Simulation summary

| compound | theory | result |
|---|---|---|
| (10-12) grain boundary of ruthenium | r2SCAN (our DFT code, on a learned potential's structure, mesh ang: 32) | specific grain-boundary energy 1.02 J m-2 |
| H migration along P–Si⁴⁺–O (P substituting for O) in amorphous SiO2 (model E, around site 40, Si–O–Si angles 123° and 119°) | HSE06 (VASP, on relaxed structures, arrangements: 3) | E_final − E_initial for the jump 1.87 eV |
| boron diffusing along the Si²⁺–O–Si⁴⁺ bridge (across site 21, ∠Si–O–Si = 150°) in Si(001)/SiO2 interface model B | HSE06 (CP2K, on relaxed structures, arrangements: 3, mesh: 1, test path: True) | hopping barrier 0.56 eV |
| a Σ13(320) grain boundary in Rh with S in hole 1 and Si for its roomy atom and P for its tight atom | DFT-r2SCAN | GB segregation energy E_seg per defect -1.17 eV; specific grain-boundary energy -0.6 J m-2; excess free volume 1.75 Å |
| Σ13(510) Mo grain boundary with S and O at interstitial sites 1 and 2, respectively, in a 2-fold supercell | DFT-r2SCAN | GB segregation energy E_seg per defect -2.83 eV; specific grain-boundary energy 0.17 J m-2; excess free volume 0.560 Å; RA 0.948 fΩ m² |
| Cu Σ3(112) grain boundary with O at interstitial site 3 (2-fold supercell) | r2SCAN (VASP, on a learned potential's structure, cutoff ev: 450, mesh ang: 32) | GB segregation energy E_seg per defect -0.86 eV |
| O/Rh(1 ML)/Ir(111) (ε = +0.7%) | r2SCAN (our DFT code, four layers) | adsorption energy E_ads of O at 1/4 monolayer -2.15 eV |
| the reaction of HF with F3Si-OSiF3 | MP2 (PySCF) | energy of reaction (ΔrE) -0.093 eV |
| O adlayer formed by exposing a monolayer of Pt on Ir(111) to 100 langmuir of O2 at 300 K | kinetic Monte Carlo on the mean of r2SCAN and BEEF-vdW | O coverage 0.00 ML |
| O/Re(0001) (ε = -3%) | the mean of r2SCAN and BEEF-vdW | adsorption energy E_ads of O at 1/4 monolayer -3.32 eV; ΔE_swap of the top two layers with O adsorbed 0.00 eV atom⁻¹ |
| Σ13(320) GB in Cu | r2SCAN (our DFT code, on a learned potential's structure, mesh ang: 48) | specific grain-boundary energy 0.84 J m-2 |
| H2(H3SiO)Si-OSiH3 | CCSD(T) (Psi4, basis: def2-TZVPD) | energy of reaction with the CF radical -1.814 eV |
| S_Si at the a-Ti0.50(Si,Ge)0.50/Si0.5Ge0.5 contact (wide sample 5, layer 5, site 4, nearest neighbors: 4 Si) | DFT-r2SCAN | volume expansion caused by the dopant 3.79 Å^3; energy retained once the dopant has been removed 0.00035 eV; residual volume change after dopant removal (absolute value) 0.24 Å^3 |
| chemisorbed O on 1 ML Re/Ru(0001) | the mean of r2SCAN and BEEF-vdW | adsorption energy E_ads of O at 1/4 monolayer -3.36 eV; ΔE_swap of the top two layers with O adsorbed 0.085 eV atom⁻¹ |
| H3CH2Si-OH bond activation by insertion of AlH | MP2 (PySCF) | insertion activation energy ΔE‡ 15.73 kJ/mol |
| sulfur dopant replacing silicon at film site 2, next to 5 Ti and 3 Si atoms, in sample 1 of an amorphous Ti0.50Si0.50 contact to silicon | DFT-r2SCAN | volume expansion caused by the dopant 5.08 Å^3; energy retained once the dopant has been removed 0.00037 eV; residual volume change after dopant removal (absolute value) 0.027 Å^3 |
| O2 on Mo(110) with 3/8 ML of preadsorbed O away from the pair | r2SCAN (our DFT code) | Ea for O2 dissociation 0.00 eV; dissociative adsorption energy of O2 -7.53 eV; Φ before O2 adsorption 5.05 eV |
| O–Si(IV)–O migration pathway of lithium at the interface between Si(001) and SiO2 for charge state +1 (structure B strained by +1.0%, around site 30, Si–O–Si bridges of 153° and 157°) | DFT-HSE06 | E_form vs. the atom in crystalline Si and a host of equal charge -2.54 eV; E_final − E_initial for the jump -0.170 eV; hopping barrier 0.34 eV |
| P diffusion (q = +1) along Si⁴⁺–O–Si⁴⁺ in a-SiO2 (model A, crossing 3, ∠Si–O–Si = 123°) | DFT-HSE06 | E_form vs. the atom in crystalline Si and a host of equal charge -1.51 eV |
| H3Si-SnH3 bond activation by insertion of SiCl2 | CCSD(T) (PySCF, basis: cc-pV(T+d)Z, threshold: 3e-05) | insertion activation energy ΔE‡ 71.08 kJ/mol |
| σ-bond insertion of Ga(OH) into H3Si–F | CCSD(T) at the basis limit | E_bind of the complex 14.53 kJ/mol; insertion activation energy ΔE‡ 122.54 kJ/mol; ΔE_rxn 18.69 kJ/mol |
| Ge migration along Si⁰–Ge–CH2 (Ge substituting for Si³⁺ and CH2 for O) at the Si(110)/SiO2 interface (model G, entry 7, Si–Si distance 2.42 Å, Si–O–Si angle 128°) under +4.0% strain | HSE06 (VASP, on a learned potential's structure, mesh: 2) | E_final − E_initial for the jump 0.000 eV |
| reaction in which F2(H3SiO)Si–OCF3 eliminates COF2 | MP2 (Psi4, basis: jun-cc-pV(Q+d)Z) | reaction barrier 1.417 eV |
| O/Pd(111) after exposure to 1 L of O2 at 700 K | the mean of r2SCAN and BEEF-vdW | E_ads of the last O atoms -1.41 eV; average oxygen chemisorption energy -1.42 eV |